| Formula | System | Theory | Remark | Harm. freq. [cm-1] |
|---|---|---|---|---|
| Q³ α-cristobalite SiO$_{2}$(101) surface (4.9 SiOH nm⁻²) | band of the O-H stretch of OH bonded to Ta (one mode per cell) at the reacting site after the step Ta-O-H* + HfCl4 → Ta-O-HfCl3* + HCl (earlier: TaCl5 binds at O-H and loses Cl as HCl, then H2O replaces the grafted group's Cl with OH, releasing HCl (four times)), cell covering 1.6 square nanometres | rev-vdW-DF2 | such values missed their lab check in r2SCAN+rVV10; the product may have lower forms | 3711 |